crystal & case & theory & remark & electron injection barrier shift (positive = EWF increase) [eV] \\
\hline
H on O's site in a stack of amorphous ZrO2 between TiN(001) electrodes with 5.2 more O per nm² & 1.9 Å from the electrode's outer plane at interface 1, at a site bonded to 1 Ti + 2 Zr, 8.6×10¹³ per cm² & r²SCAN & one site in one model; includes a wider rearrangement of the stack; only its sign was checked against measurements & -0.14 \\
O_i in an m-HfO₂(010) stack with Mo(110) electrodes on both sides & 9.4×10¹³ defects/cm² in monoclinic HfO₂, 3.5 Å from the electrode's outermost atomic layer at interface 1 & r²SCAN & one site in one model; the defect moves or rebonds away from this site; only its sign was checked against measurements & 0.04 \\
Ti on Hf's site in a stack of amorphous HfO₂ between Ru(0001) electrodes & at interface 1, 2.8 Å away from the last atomic plane of the electrode, bonded to 5×O and 3×Ru, 10.5×10¹³ cm⁻² & HSE & one site in one model; includes a wider rearrangement of the stack; another form of the defect shifts it differently; run without spin; only its sign was checked against measurements & 0.18 \\